Relaxed structures from a DFT study of the reaction MoO2Br2* → MoOBr2* + O* on Mo(321) precovered with 6.3 Br per nm²

They can include metastable forms and reference structures, such as a clean host or a free molecule. Learned potentials proposed many of the starting structures, and made any amorphous part.

A slab (Br7Mo66), relaxed in rev-vdW-DF2 with the first 30 atoms held:
73
Lattice="9.9571 0 0 -1.9914 11.1768 0 0 0 25" pbc="T T F"
Mo 0 0 6
Mo 7.966 1.863 6
Mo 5.974 3.726 6
Mo 3.983 5.588 6
Mo 1.991 7.451 6
Mo 0 9.314 6
Mo 2.987 0.532 6.841
Mo 0.996 2.395 6.841
Mo 8.961 4.258 6.841
Mo 6.97 6.121 6.841
Mo 4.978 7.983 6.841
Mo 2.987 9.846 6.841
Mo 5.974 1.065 7.683
Mo 3.983 2.927 7.683
Mo 1.991 4.79 7.683
Mo 0 6.653 7.683
Mo 7.966 8.516 7.683
Mo 5.974 10.379 7.683
Mo 8.961 1.597 8.525
Mo 6.97 3.46 8.525
Mo 4.978 5.322 8.525
Mo 2.987 7.185 8.525
Mo 0.996 9.048 8.525
Mo -0.996 10.911 8.525
Mo 3.983 0.266 9.366
Mo 1.991 2.129 9.366
Mo 0 3.992 9.366
Mo 7.966 5.854 9.366
Mo 5.974 7.717 9.366
Mo 3.983 9.58 9.366
Mo 6.988 0.804 10.21
Mo 5.001 2.665 10.225
Mo 3.005 4.523 10.199
Mo 1.014 6.383 10.22
Mo -0.977 8.255 10.209
Mo 6.987 10.118 10.227
Mo 2.021 8.761 11.026
Mo 0.031 1.323 11.086
Mo 8.013 3.171 11.101
Mo 6.009 5.046 11.054
Mo 4.03 6.9 11.059
Mo 0.041 10.63 11.059
Mo 3.005 1.868 11.823
Mo 1.017 3.715 11.937
Mo -0.972 5.578 11.851
Mo 7.005 7.433 11.917
Mo 4.989 9.332 11.858
Mo 3.007 11.158 11.909
Mo 5.967 2.325 12.73
Mo 2.023 6.129 12.712
Mo 8.003 9.766 12.735
Mo 7.956 0.463 12.801
Mo 3.984 4.199 12.767
Mo 0.023 7.939 12.771
Mo 0.991 10.443 13.441
Mo 1.027 1.051 13.493
Mo 6.952 4.762 13.523
Mo 5.004 6.792 13.475
Mo 2.994 8.536 13.489
Mo 8.96 2.994 13.588
Mo 3.924 1.59 14.311
Mo 2.071 3.367 14.291
Mo 0.028 5.388 14.278
Mo 8.069 7.156 14.29
Mo 3.951 10.861 14.333
Mo 5.923 9.001 14.35
Br 9.085 0.946 15.319
Br 4.879 4.959 15.263
Br 8.142 4.249 15.909
Br 3.746 8.832 16.077
Br 5.304 1.228 16.426
Br 1.588 4.81 16.375
Br 7.445 8.393 16.443
